Calculated properties

Compound; Symmetry; System; Theory; Remark; ¹⁷⁷Hf Fermi contact hyperfine interaction [MHz]; ¹⁷⁷Hf dipolar HFC A_dip (A∥ = A_iso + 2A_dip) [MHz]
monoclinic hafnium dioxide; P21/c, No. 14; W interstitial defect, charge -3, spin 1/2, about C1 symmetry, nucleus: Hf with 7 O at 2.10 to 2.27 Å and 1 W at 2.57 Å, 2.57 Å from the atom with the most spin; r2SCAN on HSE06 geometries; "hardly checked against measurements for such a metal; this charge is never the stable one; the isotropic part lacks core polarization"; 39.7; 6.00